Calculated properties

Task: estimate the DFT (PBEsol) result for Nb₂MnIr₃ (space group No. 65) (120-degree spiral spin configuration).
Answer: D(E) averaged from about 0.4 eV below to about 0.4 eV above EF 0.691 states/eV per atom, highest spin moment of any atom 0.854 μ_B and energy relative to the ferromagnetically initialized state 31.97 meV per Mn atom

Q: What does r²SCAN+rVV10 give for GePb₈C₃ (space group No. 156) ((0001) plane strained biaxially by +1%, remaining dimensions unchanged)?
A: The mean nearest-neighbour (NN) spacing is 2.454 Å, the d_min(C–first shell) is 1.848 Å and the distance from carbon to the furthest atom in its first coordination sphere is 2.287 Å.

Q: What does DFT (PBEsol) give for IrHgTe4 (space group P2/m)?
A: The avg. NN distance at the Te site (3 neighbors) is 2.782 Å.

Q: What does PET-MAD-S 1.6 (machine-learned potential) give for LaB₆ (space group No. 221)?
A: The polycrystalline longitudinal sound velocity is 7.293 km/s, the S-wave velocity of the polycrystalline material is 4.423 km/s and the elastic Debye temperature θD is 667.2 K.
When it is measured, the Debye temperature is 404 K (298 K, from elastic constants, derived from measured elastic constants).

Q: What does r2SCAN meta-GGA give for In₆AlP₅Sb₂ (space group No. 160) (biaxial ε∥ = +2.4%, (0001) plane)?
A: The volume per atom is 28.4 Å³/atom.

Q: What does DD-RSH-CAM give for C₅H₅I₃GaN (space group No. 14)?
A: The theoretical band-gap energy is 5.32 eV.

Q: What does r2SCAN meta-GGA give for PtNi₂Ge₄ (space group No. 166) (biaxial ε∥ = -2.4%, (0001) plane)?
A: The D(E) averaged from about 0.2 eV below to about 0.2 eV above EF is 0.323 states/eV per atom, the strain energy per atom is 16.19 meV per atom and the average of the two in-plane principal stresses (tension taken as positive) is -7.340 GPa.

Task: estimate the PET-OMAD-S (machine-learned potential) result for Mg4AlSe5 (space group I4/mmm) (remark: without LO-TO splitting).
Answer: highest phonon wavenumber at q = 0 (without LO–TO splitting) 253 cm⁻¹

Task: estimate the TASK result for Mg2C (space group Fm-3m) (-2.25% biaxial strain in the (001) plane).
Answer: effective mass of electrons 0.25 m₀

Task: estimate the TASK result for TaCoSi (space group No. 131).
Answer: reflectivity R(λ = 589 nm) 48.79 %, index of refraction n for 589 nm light 4.440, extinction coefficient k at 589 nm 2.256, index of refraction n for 193 nm light 1.937 and extinction coefficient k at 193 nm 2.461

Q: What does DFT-LDA give for MoW₆ (space group No. 12)?
A: The D(E) averaged from about 0.2 eV below to about 0.2 eV above EF is 0.507 states/eV per atom.

Q: What does r2SCAN meta-GGA give for Hg₃ZnS₂Se₂ (space group No. 35) ([100] axis strained uniaxially by -2%)?
A: The lattice parameter a is 8.173 Å, the unit-cell edge length b is 8.418 Å, the unit cell dimension c is 6.004 Å, the crystal density is 7.149 g cm⁻³, the mean nearest-neighbour (NN) spacing is 2.463 Å and the d_min(Zn–first shell) is 2.336 Å.

Task: estimate the HSE06 hybrid DFT result for Cr2FeNi3 (space group P4/mmm).
Answer: D(E) averaged from about 0.2 eV below to about 0.2 eV above EF 0.531 states/eV per atom, spin polarization near the Fermi level -23.92 % and highest spin moment of any atom 3.162 μ_B

Q: What does r2SCAN meta-GGA give for V₃Co₂ (space group No. 15)?
A: The lattice parameter a is 8.809 Å, the unit-cell edge length b is 4.418 Å, the unit cell dimension c is 6.543 Å, the crystal density is 7.542 g cm⁻³, the mean nearest-neighbour (NN) spacing is 2.350 Å and the cell angle beta (conventional cell) is 110.6 degrees.

Task: estimate the r2SCAN meta-GGA result for Zr₂Pt₃ (space group No. 139).
Answer: volume per atom 18.0 Å³/atom

Q: What does DFT (PBEsol) give for CoCuO₄ (space group No. 109)?
A: The theoretical band-gap energy is 0.00 eV.